According to r2SCAN+rVV10, a neutral Mn antisite on the Te site in manganese ditelluride (Cmcm) (supercell size: 24 atoms) has a density of states within about 0.4 eV of the Fermi energy of 0.281 states/eV per atom, an electron spin polarization in an energy window around EF of -3.04 %, a total magnetic moment per cell of 4.132 μB and a maximum site-projected spin moment of 4.232 μB.